* fluorite-type Sn2Pt: DFT-PBEsol density of states within about 0.2 eV of the Fermi level 0.346 states/eV per atom, mean Fermi velocity 8.875 10⁵ m/s, shear modulus (Hill average) 26.51 GPa, Young's modulus (Hill average) 73.49 GPa, elastic constant C11 150.8 GPa, elastic constant C12 86.06 GPa
* NiHfGeSi [Pmn2_1], -2.4% (010) biaxial strain: AM05 density of states within about 0.2 eV of the Fermi level 0.248 states/eV per atom
* Sr2NbTiO6 [P4/mmm], -1.5% biaxial strain in the (001) plane: DFT-PBEsol density of states within about 0.2 eV of the Fermi level 0.184 states/eV per atom, energy relative to the unstrained cell 7.821 meV/atom, mean in-plane stress, positive in tension -6.745 GPa
* HfSiTe, two-dimensional structure, +1% in-plane biaxial strain: DFT-PBEsol (remark: doubtful) density of states within about 0.2 eV of the Fermi level 0.310 states/eV per atom
* TlAuAsCl [P3m1], pressurized to 3 GPa: rev-vdW-DF2 density of states within about 0.2 eV of the Fermi level 0.655 states/eV per atom
* NbTi4N5 [R-3m]: rev-vdW-DF2 density of states within about 0.2 eV of the Fermi level 0.409 states/eV per atom
* PdPt2Si [Pmc2_1], in the Pt2GeSi lattice: DFT-PBE (remark: doubtful) density of states within about 0.2 eV of the Fermi level 0.221 states/eV per atom
* VMg4N4 [P-43m], -2.4% (001) biaxial strain: DFT (LDA) density of states within about 0.2 eV of the Fermi level 0.324 states/eV per atom, spin polarisation near the Fermi level 99.70 %, largest spin moment on one atom 1.105 μB
* Zn3Se2Te [P-3m1], on the lattice of Sn3Se2Te: DFT-PBE density of states within about 0.2 eV of the Fermi level 0.431 states/eV per atom
* SnNiMn5Ge [Amm2], -1.5% strain along [001], no Poisson relaxation: DFT-PBE density of states within about 0.2 eV of the Fermi level 0.809 states/eV per atom, spin polarisation near the Fermi level 9.43 %, largest spin moment on one atom 1.984 μB, energy relative to the unstrained cell 2.691 meV/atom, uniaxial stress, positive in tension -4.370 GPa
* Ti2TaRu3 [P4/mmm]: DFT-PBEsol (remark: doubtful) density of states within about 0.2 eV of the Fermi level 0.581 states/eV per atom
* Ir3Pt [Pm-3m], on the lattice of Ni3Pt: WC density of states within about 0.2 eV of the Fermi level 0.813 states/eV per atom, mean Fermi velocity 6.427 10⁵ m/s
* Sc2ZrAs2S2 [Pmmm], +1.5% biaxial strain in the (010) plane: DFT (LDA) density of states within about 0.2 eV of the Fermi level 0.399 states/eV per atom, energy relative to the unstrained cell 7.493 meV/atom, mean in-plane stress, positive in tension 3.753 GPa
* PdPTe [Cm], under uniaxial strain of -1% in the [100] direction: DFT (LDA) density of states within about 0.2 eV of the Fermi level 0.436 states/eV per atom, mean Fermi velocity 7.461 10⁵ m/s, energy relative to the unstrained cell 0.397 meV/atom, uniaxial stress, positive in tension -0.584 GPa
* In2NSb [R3m]: DFT-PBE density of states within about 0.2 eV of the Fermi level 0.311 states/eV per atom
* TiWO4 [Cmmm], applied [100]–[001] shear of +3.6%: DFT-PBE density of states within about 0.2 eV of the Fermi level 0.624 states/eV per atom, energy relative to the unstrained cell 5.494 meV/atom, shear stress 4.401 GPa